Simulation summary

When hexagonal Mg3BN3 is calculated with DFT-HSE06, the calculated band gap is 2.59 eV.
We ran r2SCAN0+SOC on Na2SeO4 in I-42m (on the lattice of Na2TeO4) and found that its calculated band gap is 6.78 eV.
When ScV2N2 in Immm is calculated with r2SCAN-L, the calculated band gap is 0.00 eV.
When LaBi2O4I in P4/mmm is calculated with DFT-HSE06, the calculated band gap is 2.03 eV.
When Hf4AlSnC2 in P-6m2 is calculated with DFT-HSE06, the calculated band gap is 0.00 eV.
We ran r2SCAN+SOC on In4NAs2Sb in P3m1 and found that its calculated band gap is 0.00 eV.
When LaAg2HgSi in I4mm is calculated with DFT-HSE06, the calculated band gap is 0.00 eV.
When Y2AsN in P4/mmm (external pressure of 2.5 GPa) is calculated with DFT-PBEsol, the calculated band gap is 0.00 eV.
When Sb2GaN2As in P3m1 (on the lattice of In2GaN2As) is calculated with MS-B86bl, the calculated band gap is 0.00 eV.
We ran DFT-HSE06 on ZnCdAt4 in P2221 (under +5.4% shear between [010] and [001]) and found that its calculated band gap is 2.60 eV.
We ran SCAN+rVV10 on Y4Se5S in P-1 and found that its calculated band gap is 1.60 eV.
When Zr3S5Te in P3m1 is calculated with MN12-SX, the calculated band gap is 0.00 eV.
We ran WC on HfMo3C4 in Cmmm and found that its calculated band gap is 0.00 eV.
When BaSrAgBi in F-43m ((111)-plane biaxial strain: +1.5%) is calculated with DFT-HSE06, the calculated band gap is 0.23 eV.
We ran DFT-HSE06 on SiGeN2O in P1 (+1.5% biaxial strain in the (001) plane, other dimensions held) and found that its calculated band gap is 4.94 eV.
When Cd3Al2Se6 in R3 is calculated with DFT-r2SCAN, the calculated band gap is 1.98 eV.